Calculated properties

Compound & Case & Theory & Remark & Cu 2p3/2 core-electron binding energy (CEBE) from E$_F$ on a scale anchored to one measured line [eV] & Cu 2p3/2 core-level shift with respect to the substrate line [eV] \\
\hline
clean Cu(111) & surface Cu atom (bonded to 9 Cu, and to Br of the adsorbate; level with the adsorbate-free surface's top heavy atom; one of 4 alike) beside intact adsorbed AlBr3, θ = 1.14 nm⁻² & RPBE ΔSCF on r2SCAN+rVV10 geometries & its lab check passed, but had no case like this & 932.57 & -0.24 \\